First-principles data

Within r2SCAN, Ti2In2N [R-3m] is found to have a lattice parameter a of 3.128 Å and a unit-cell parameter c of 29.10 Å. Within sX-LDA, the Na$_2$CN$_2$ (100) surface [C2/m] (9.5 Å thick film) is found to have a CBM depth below vacuum of 1.91 eV. Rb$_2$AuBi [Cmcm] was studied in HSE06, where its computed width of the largest electronic gap close to E$_F$ equals 1.271 eV and its computed E$_{LUMO}$ − E$_{HOMO}$ equals 1.271 eV. Ti$_8$ZnSb$_2$ [C2/m] was studied in HISS, where its computed electronic band gap equals 0.00 eV. Neutral iron on the lithium site (Fe$_\text{Li}$) in LiLa$_2$FeO$_6$ [R$\bar{3}$] (40-atom supercell, elemental reference states) was studied in PBEsol (remark: not the ground state), where its energy of formation equals 0.65 eV. L21 TaCo$_2$Al was studied in PBEsol+DMFT, where its largest persistent d-electron local moment in the paramagnet equals 0.491 μB and its max. instantaneous d moment equals 1.455 μB. Tin-site aluminum (Al$_\text{Sn}$) (site 1 of 4) in SnSiGe$_2$ [P3m1] (1 of 12 replaced) was studied in LDA (remark: doubtful: it includes the strain energy of another functional's geometry), where its ΔE$_{sub}$ equals -0.30 eV. A neutral Ni-on-Co antisite in RuCoNi2Al4 [P4/mmm] (32-atom cell, from the pure elements) was studied in SevenNet-l3i5 (machine-learned potential), where its energy of formation equals 0.11 eV. The neutral antimony vacancy (V$_\text{Sb}$) in Cs$_2$SnSb$_2$ [C2/c] (calculated in a cell of 30 atoms) was studied in RS-DDH, where its computed width of the largest electronic gap close to E$_F$ equals 0.832 eV, its computed E$_{LUMO}$ − E$_{HOMO}$ equals 0.832 eV, its M$_{tot}$ per cell equals 1 μB and its highest spin magnetic moment among all atomic sites equals 0.151 μB. Within r2SCAN, a neutral Sb-on-P antisite in In2Al2PSb3 [P-4m2] (32-atom cell, from the pure elements) is found to have an energy of formation of 0.21 eV. Ti6N5 [C2/m] was studied in rev-vdW-DF2, where its density of electronic states g(E) within roughly 0.4 eV on either side of the Fermi level equals 0.421 states/eV per atom. Within r2SCAN, the Mo$_2$Rh$_2$Pt$_5$ (100) surface [C2/m] (8.2 Å thick film) (remark: doubtful: the k-mesh, or the interpolation on it, may be too coarse) is found to have a density of electronic states g(E) within roughly 0.2 eV on either side of the Fermi level of 0.908 states/eV per atom. Nitrogen-site oxygen (O$_\text{N}$) (site 5 of 6) in HfNb$_3$Mo$_2$N$_6$ [P3m1] (16.7% O-doped) was studied in r²SCAN-L, where its density of electronic states g(E) within roughly 0.4 eV on either side of the Fermi level equals 0.432 states/eV per atom. Within rVV10, the neutral chlorine vacancy (V$_\text{Cl}$) (2-fold site) in OsCl$_4$ [Cmmm] (calculated in a cell of 30 atoms) is found to have a M$_{tot}$ per cell of 1 μB and a highest spin magnetic moment among all atomic sites of 1.583 μB. Within r2SCAN, Ti$_2$Mo$_2$N$_3$ [I4/mmm] is found to have a computed electronic band gap of 0.00 eV. Within PBEsol, V$_2$CrCo [P4/mmm] is found to have a density of electronic states g(E) within roughly 0.4 eV on either side of the Fermi level of 1.015 states/eV per atom, a spin polarization around the Fermi energy of 16.63 %, a Voigt–Reuss–Hill shear modulus of 80.08 GPa, an E$_{VRH}$ of 215.6 GPa, a c$_{11}$ of 384.1 GPa and a c$_{12}$ of 168.2 GPa.